Computed values

MgInSiN3 (Cc) by PBEsol -> isotropic aggregate V_S 4.171 km s⁻¹, θ_D from elastic constants 603.2 K
Nb2MoVS8 (Pmm2), neutral S vacancy (Vac_S) (next to 1 Mo and 2 Nb), simulation box of 24 atoms by rVV10 -> electronic density of states near the Fermi level (within about 0.4 eV) 0.486 states/eV per atom, spin polarization near E_F -17.95 %, net magnetic moment of the simulation cell (spin only) 4.23 Bohr magnetons, largest atomic spin magnetic moment 0.999 Bohr magnetons
YbPb (P4/mmm), (101) surface plane, 13.8 Å thin film by r2SCAN -> electron work function 3.51 eV
Co3Pt2Al (P4/mmm), (101) surface plane, 10.4 Å thin film by HSE06 -> electronic density of states near the Fermi level (within about 0.2 eV) 0.309 states/eV per atom, spin polarization near E_F -2.11 %, largest atomic spin magnetic moment 2.493 Bohr magnetons
ZrTa3Pt2Ge4 (Cm) by PBEsol -> theoretical energy band gap 0.00 eV
ordered VSe0.25S0.75 (Pm) by r2SCAN -> ρ 5.564 g/cm3, mean nearest-neighbour distance 2.345 Å, lattice parameter along the a axis 5.815 Å, lattice parameter b 3.257 Å, c 5.971 Å, angle between the a and c axes of the conventional cell 90.58 °
HgZn4Te5 (I-4m2), (100) surface, 6.5 Å film by HSE06 -> theoretical energy band gap 2.09 eV
YGaI4 (C2/m) by LDA (remark: without LO-TO splitting) -> maximum zone-center phonon frequency (no LO-TO splitting) 186 cm-1
Hf2TiVTa4Ge4 (Amm2) by PBEsol+DMFT -> highest long-lived on-site d-electron moment in the paramagnetic (PM) phase 0.501 Bohr magnetons, largest equal-time local magnetic moment of any d shell 2.022 Bohr magnetons, quasiparticle mass enhancement 1.166
ScTi5Zn7 (R3m) by PBEsol -> formation energy per atom -0.20 eV atom⁻¹
CaIr2Sn2 (Cmme), Zr substituting for Ca (Zr_Ca), on 1 of 6 sublattice sites by r2SCAN+SOC (remark: doubtful: it includes the strain energy of another functional's geometry) -> ΔE_sub 0.81 eV
La5YNi4Au4 (P-1) by r2SCAN -> mean atomic volume 23.4 Å³ per atom
Al2B2P3As (P3m1) by PBEsol (remark: without LO-TO splitting) -> maximum zone-center phonon frequency (no LO-TO splitting) 711 cm-1
Sb2S2Te (R-3m), sheet, 2 layers by r2SCAN+D4 -> ionization energy 5.97 eV
Mn2Pd3Au6 (C2/m), (100) surface plane, 8.6 Å thin film by optPBE-vdW -> electronic density of states near the Fermi level (within about 0.2 eV) 0.419 states/eV per atom, spin polarization near E_F -22.06 %, largest atomic spin magnetic moment 4.079 Bohr magnetons
Pd13B2 (P-1), Pt substituting for Pd (Pt_Pd) (site 6 of 7), on 1 of 26 sublattice sites by HSE06 -> ΔE_sub 0.11 eV